LDA gives an anatase TiO2/GeO2 (100) superlattice (2 and 1 cation planes in turn, stress-free) (remark: not checked against measurements) an energy relative to 0.667 anatase TiO2 + 0.333 rutile GeO2 of 114.2 meV per formula unit.